Calculated properties

rev-vdW-DF2 run on C40 VSi2 in P6222 finished: ΔE(P6422 − this structure) = 0.000 eV atom⁻¹